First-principles data

According to r2SCAN, GaLa₄Mg (space group Pm) has an elastic constant C11 of 45.6 GPa, an elastic constant C12 of 27.0 GPa, an elastic constant C13 of 24.5 GPa, an elastic constant C22 of 62.7 GPa, an elastic constant C23 of 25.2 GPa and an elastic constant C33 of 59.8 GPa. At the r2SCAN level, layered double perovskite CuLa₂O₆Sn shows an elastic constant C11 of 265 GPa, an elastic constant C12 of 97.2 GPa, an elastic constant C13 of 104 GPa, an elastic constant C22 of 277 GPa, an elastic constant C23 of 106 GPa and an elastic constant C33 of 196 GPa. At the r2SCAN level, Mo₃W₁₃ (space group Amm2) shows an elastic constant C11 of 545 GPa, an elastic constant C12 of 194 GPa, an elastic constant C13 of 195 GPa, an elastic constant C22 of 513 GPa, an elastic constant C23 of 226 GPa and an elastic constant C33 of 513 GPa. According to r2SCAN, IrO₆TaZn (space group P4₂nm) has an elastic constant C11 of 263 GPa, an elastic constant C12 of 185 GPa, an elastic constant C13 of 164 GPa, an elastic constant C33 of 373 GPa, an elastic constant C44 of 94.4 GPa and an elastic constant C66 of 172 GPa. According to r2SCAN, NZnZr₂ (space group Cmcm) has an elastic constant C44 of 79.3 GPa, an elastic constant C55 of 102 GPa and an elastic constant C66 of 78.3 GPa. According to r2SCAN+U, BiCrGeO₅ (space group P-1) has an elastic constant C24 of 15.7 GPa, an elastic constant C25 of 11.0 GPa, an elastic constant C26 of -8.2 GPa, an elastic constant C34 of -33.9 GPa, an elastic constant C35 of 8.6 GPa and an elastic constant C36 of -11.3 GPa. At the r2SCAN level, lithium bismuthate (space group Pccn) shows an elastic constant C11 of 138 GPa, an elastic constant C12 of 69.6 GPa, an elastic constant C13 of 43.9 GPa, an elastic constant C22 of 197 GPa, an elastic constant C23 of 67.8 GPa and an elastic constant C33 of 216 GPa. At the r2SCAN level, CuMgZr (space group I4mm) shows an elastic constant C11 of 113 GPa, an elastic constant C12 of 59.2 GPa, an elastic constant C13 of 57.3 GPa, an elastic constant C33 of 110 GPa, an elastic constant C44 of 55.7 GPa and an elastic constant C66 of 41.1 GPa. At the r2SCAN level, Ti4Zn2CN (space group P-3m1) shows an elastic constant C11 of 309 GPa, an elastic constant C12 of 83.5 GPa, an elastic constant C13 of 62.1 GPa, an elastic constant C33 of 258 GPa, an elastic constant C44 of 64.0 GPa and an elastic constant C14 of -3.9 GPa. At the r2SCAN+U level, Co₂O₉RuSr₃ (space group P1) shows an elastic constant C45 of 2.0 GPa, an elastic constant C46 of -10.0 GPa and an elastic constant C56 of 10.7 GPa. At the r2SCAN level, Mg₃N₆TiZr₂ (space group C2/m) shows an elastic constant C46 of 37.7 GPa. At the r2SCAN+U level, GeLa₂NiO₆ (space group C2/m) shows an elastic constant C11 of 311 GPa, an elastic constant C12 of 101 GPa, an elastic constant C13 of 119 GPa, an elastic constant C22 of 309 GPa, an elastic constant C23 of 118 GPa and an elastic constant C33 of 297 GPa.